First-principles data

- TlAgZrTe3 (space group P21/m): r2SCAN+rVV10 dNN(Ag–Te) 2.77 Å, dNN(Zr–Te) 2.84 Å, dNN(Tl–Te) 3.41 Å